First-principles data

| Formula | Space group | System | Theory | Remark | Result |
|---|---|---|---|---|---|
| amorphous phase of InGaZnO$_{4}$ (3 K/ps quench) | - | O atom (neighbours Ga at 1.77 Å (which has 4 O), Zn at 1.94 Å (4 O), In at 2.15 Å (5 O); 1.8 Å from the defect) at an O vacancy (charge +2; the missing O was bonded to 1 In, 1 Ga and 1 Zn; nearest metals Ga at 2.2 Å, In at 2.3 Å, Zn at 2.3 Å, Zn at 2.7 Å and Zn at 3.2 Å), 1 eV broadening, energy scale calibrated to ZnO's measured peak | r2SCAN with half a core hole | such values missed their lab check; a learned potential made the glass | onset of the O K-edge absorption (where the cross-section reaches 0.25 Mb) 531.93 eV; centroid of the O K-edge absorption (over 528 to 548 eV) 539.03 eV; peak energy of the O K-edge absorption (1st of 3 peaks) 534.1 eV; peak energy of the O K-edge absorption (2nd of 3 peaks) 541.2 eV; peak energy of the O K-edge absorption (3rd of 3 peaks) 545.8 eV |
| monoclinic ZrO$_{2}$ | - | F$_{\mathrm{O}}$-F$_{\mathrm{O}}$ pair, charge +1, spin 1/2, on the O site with 3 Zr at a mean 2.09 Å and the O site with 3 Zr at a mean 2.09 Å, about C1 symmetry, nucleus: F with 3 Zr at 2.20 to 2.29 Å and 1 O at 2.49 Å, part of the defect, 2.21 Å from the atom with the most spin | PBEsol on HSE06 geometries | - | net spin on the atom (in its Voronoi cell) 0.011 electrons |
| amorphous gallium zinc oxide with an atomic Ga:Zn ratio of 1:5 | - | Zn atom (bonded to 4 O; 3.90 Å from the defect) at interstitial H (charge +1; as a hydroxyl; nearest metals Zn at 2.3 Å, Zn at 2.5 Å, Zn at 2.5 Å, Zn at 2.6 Å and Zn at 2.7 Å) | HSE06 on r2SCAN geometries | such values missed their lab check; a learned potential made the glass | quadrupole coupling C_Q of ⁶⁷Zn 23.6 MHz |
| zinc-blende GaAs | #216 | Pt$_{\mathrm{i}}$, net spin 1 μB at charge +1 and 0 μB at charge 0 | HISS | such values missed their lab check | vertical emission energy if radiative (electron capture at charge +1) 0.99 eV; vertical photoionization energy (electron release from charge 0) 1.60 eV; vertical emission energy if radiative (hole capture at charge 0) 0.12 eV; vertical photoionization energy (hole release from charge +1) 0.73 eV |
| a-InGaZnO (In:Ga:Zn = 1:4:1) | - | In atom (with a share of the trapped electrons; neighbours O at 2.10, 2.14, 2.21 and 2.57 Å; nearest metal Ga at 2.67 Å; 1.56 Å from the defect) at an O vacancy with one H 2.0 Å away (charge -1; as H on metal; the missing O was bonded to 1 In and 2 Ga; the metals nearest to the vacant site are Ga at 1.5 Å, In at 1.6 Å, Ga at 2.3 Å, Ga at 3.3 Å and Zn at 3.6 Å) | r2SCAN | a learned potential made the glass; metals trap two of the electrons, and in HSE06 such forms are almost never as stable as charge +1 | gain of s electrons in the atom's sphere (relative to the same atom without the defect) 0.13 |
| (101) surface of α-cristobalite SiO$_{2}$ with 4.9 Q³ silanols per nm² | - | reaction O-AlMe(OiPr)* + NH2 → O-Al(OiPr)(CH2)* + NH3 (hydrogen abstraction by a radical; following O-H* + AlMe2(OiPr) → O-AlMe(OiPr)* + CH4; the grafted Al is bonded to one O and one OH of the surface), 1.63 nm² cell | RPBE//r2SCAN+rVV10 | not checked against measurements | adsorption energy before reaction (negative if bound) -0.39 eV |
| amorphous In-Ga oxide (In:Ga = 1:2) | - | Ga atom (bonded to 5 O; 3.15 Å from the defect) at interstitial H (charge -1; as H on metal; nearest metals Ga at 1.7 Å, In at 1.9 Å, Ga at 3.1 Å, Ga at 3.2 Å and In at 3.2 Å) | r2SCAN | not checked against measurements; a learned potential made the glass; usually not the lowest form at this charge; includes a lasting rearrangement of the glass; without the cell's charged background, about 0.2 eV higher per unit of positive charge; with the core hole its sign may differ | initial-state Ga 1s binding-energy shift (relative to its element's mean in the defect-free film) -0.25 eV; initial-state Ga 1s binding-energy shift (relative to the same atom without the defect) -0.05 eV |
| single sheet of InTe in the GaSe structure type on a polar single sheet of Ga$_{2}$Se$_{3}$ in the α-In$_{2}$Se$_{3}$ structure type | - | √3×√3 on 2×2 cells, rotated by 30°, the polar layer strained to fit, the polar layer's dipole towards GaSe-type InTe, which lies on its fourfold side | r2SCAN+rVV10 | not checked against measurements | valence band offset (GaSe-type InTe's edge minus the polar layer's) -0.666 eV; valence band edge of GaSe-type InTe relative to the vacuum below the polar layer -6.910 eV; conduction band offset (GaSe-type InTe's edge minus the polar layer's) -0.173 eV; conduction band edge of GaSe-type InTe relative to the vacuum below the polar layer -5.045 eV |
| the third transition state in the aqueous cleavage of the Si-N bond of Si(NHSiH3)2(NH2)-NHSiH3 (a cluster model of silicon nitride) by HF2⁻ with NH4⁺ | - | 3 further explicit waters, etchant at 1 mol/L, its parts already together, associative path; at this point: H transfer | ωB97M-V/SMD//B3LYP-D4 | - | Si-N Wiberg bond order (bond to the leaving group) 0.44; intrinsic atomic orbital charge on the central Si 1.76 e; intrinsic atomic orbital charge on the leaving N -0.95 e |
| alpha-Al2O3 | R-3c | Mg on Al's site next to Si on Al's site, in its lowest form at each charge | HSEsol | its two charges lie on unlike sites or axes; not checked against measurements | transition level above valence band (+1/0) 0.29 eV; pressure coefficient of the transition level's height above the valence band (+1/0) -10 meV/GPa; pressure coefficient of the transition level's depth below the conduction band (+1/0) 60 meV/GPa |
| alpha-quartz GeO$_{2}$ | #152 | v$_{\mathrm{O}}$-H$_{\mathrm{i}}$ pair, charge +1, C1 symmetry, local vibrational mode: the 3rd highest of 4, a bend or wag of H across its bond to O, in a phonon gap | HSE06 at r2SCAN's lattice | its lab check passed, but had no case like this | harmonic wavenumber 724 cm-1 |
| perovskite BaTiO3 with 2 Na for Ba and 2 Ta for Ti in 8 formula units | - | one quasi-random cell, stress-free, space group Cm, pseudocubic axes a ≤ b ≤ c, single domain at 0 K and fixed strain | PBEsol | the same calculation in r2SCAN+rVV10 missed its lab check; the cell is polar, so this may be a frozen ferroelectric's response | mean static permittivity 71.1; static permittivity along a 85.3; static permittivity along b 85.3; static permittivity along c 42.8 |